First-principles data

DFT-PBEsol run on Ruddlesden-Popper phase Ba5Sn4O13, at zero stress (remark: not checked against measurements) finished: total energy minus that of 4 perovskite BaSnO3 + 1 rock-salt BaO = -509.9 meV per formula unit